Crystal & System & Method & Remark & Result \\
\hline
the reaction CH2C(O)CHCCCH* → CH2C(O)CHCC* + CH* on Rh(100) & - & harmonic transition-state theory on r2SCAN+rVV10//rev-vdW-DF2 & the same calculation in rev-vdW-DF2 missed its lab check on barriers & log₁₀ of the forward rate constant k_f (s⁻¹) at 200 °C 5.1; log₁₀ of the forward rate constant k_f (s⁻¹) at 300 °C 6.4; log₁₀ of the forward rate constant k_f (s⁻¹) at 400 °C 7.3; log10 of the reverse rate constant in s⁻¹ at 300 °C, per site at unit coverages -1.1 \\
reaction Ru(CH2CHCHCH2)(PhEt)* → Ru(cyclo[C(CHCH3)CHCHCHCHCH])(CH2CHCHCH2)* + H* on Ru(0001) precovered with 0.6 PhEt per nm² & 1.59 nm² cell, PhEt: ethylbenzene & harmonic transition-state theory on rev-vdW-DF2 & this method missed its lab check on clean surfaces' barriers; a bond is so stretched that an adsorbate may be little more than its pieces; the barrier may be far too high, as the path may not begin at the reactant's lowest pose; may be too fast, as any rise to the separated fragments isn't counted & log₁₀ of the forward rate constant k_f (s⁻¹) at 200 °C 7.6; log₁₀ of the forward rate constant k_f (s⁻¹) at 300 °C 8.4; log₁₀ of the forward rate constant k_f (s⁻¹) at 400 °C 9.0 \\